Computed values

Within transition-state theory on ωB97M-V//r2SCAN+rVV10, the reaction O-Mg(C5H5)* + H2O + H2O → O-Mg(OH)* + CpH + H2O (co-reactant's ligand exchange; following O-H* + MgCp2 → O-Mg(C5H5)* + CpH; the grafted Mg is bonded to one O and one OH of the surface) on α-cristobalite SiO₂(101) surface with a single-silanol density of 4.9 nm⁻² (periodic surface cell, 1.63 nm²) (remark: r2SCAN+rVV10 missed its lab check on barriers; the products lie above the transition state) is found to have a log10 of the rate constant of crossing the barrier in s⁻¹ (from the adsorbed state, 100 °C) of -5.0, a log10 of the rate constant of crossing the barrier in s⁻¹ (from the adsorbed state, 200 °C) of -1.3, a log10 of the rate constant of crossing the barrier in s⁻¹ (from the adsorbed state, 300 °C) of 1.0 and a log10 of the rate constant of crossing the barrier in s⁻¹ (from the adsorbed state, 400 °C) of 2.7.

The etch step (*Si)2SiCl2 → the surface without it + SiCl2(g) (SiCl2 leaving; once the site has reacted with 1 HCl) on mono-H-terminated Si(100)-(2×1) (one H bonded to each dimer atom) (1.18 nm^2 surface supercell) was studied in transition-state theory on HSE06-D3(BJ)//r2SCAN+rVV10 (remark: r2SCAN+rVV10 missed its lab check on barriers; a spin crossing wasn't calculated; its electronic state is in doubt; the products lie above the transition state; the saddle may be that of another motion), where its log10 of the rate constant of crossing the barrier in s⁻¹ (25 °C) equals -38.4, its log10 of the rate constant of crossing the barrier in s⁻¹ (250 °C) equals -15.6 and its log10 of the rate constant of crossing the barrier in s⁻¹ (600 °C) equals -3.4.